Calculated properties

formula, symmetry, method, hole effective mass (harmonic mean over directions) [m0]
Be3ZnSSe3, R3m, r2SCAN+rVV10, 0.410